Formula	System	Functional	Remark	F 1s XPS peak shift on the binding-energy scale (zero at F bonded to C in gas-phase C₄F₆, with its heavy neighbor 1.31 Å away) [eV]	Initial-state part of the F 1s shift (relative to F bonded to C in gaseous C4F6, 1.31 Å from its heavy neighbour) [eV]	Final-state (screening) part of the F 1s shift (relative to F bonded to C in gaseous C4F6, 1.31 Å from its heavy neighbour) [eV]
bare, unpassivated (-111) surface of the monoclinic polymorph of HfO₂	F atom (bonded to C; F-C 1.37 Å) of intact adsorbed hexafluorobutadiene, adsorbed at a surface density of 0.76 × 10¹⁴ per cm²	r2SCAN ΔSCF on r2SCAN+rVV10 geometries	not checked against measurements; at best metastable, as a reacted form is lower	-3.38	-1.79	-1.59